Formula, Symmetry, Case, Functional, ΔH_f [eV per atom]
MgZr₂, "R3̄m, no. 166", -, optB86b-vdW, 0.05
LaRhGa₄, "Pmma, no. 51", -, r²SCAN, -0.68
Bi₃SbTe₆, "P2₁/m, no. 11", -, r²SCAN, -0.20
LaYIn₆, "P4/mmm, no. 123", -, r²SCAN, -0.56
Nb₈Ru, "I4/mmm, no. 139", -, r²SCAN, -0.13
AlTi₂O₅, "Cmcm, no. 63", treated as non-magnetic, r²SCAN, -3.24
WFe₂₂B₆, "F4̄3m, no. 216", -, r²SCAN, -0.12
Ga6S7, P21/m, -, r²SCAN, -0.61
Cu₃ScO₆, "Cmmm, no. 65", -, r²SCAN+U, -1.35
ZnCrF₅, "C2/c, no. 15", -, r²SCAN+U, -2.81
LaNiOs, "Imma, no. 74", -, r²SCAN, -0.20
Zr6ZnBi2, P-62m, -, r²SCAN+rVV10, -0.43
Ca₂MgWO₆, "P2₁/c, no. 14", -, r²SCAN, -3.01
Tc2Fe3Ga3, Immm, -, r²SCAN, -0.03
Pt₄Au₅, "I4/mmm, no. 139", -, r²SCAN, 0.06
Mg₂GaSbN₄, "Pc, no. 7", -, r²SCAN, -0.58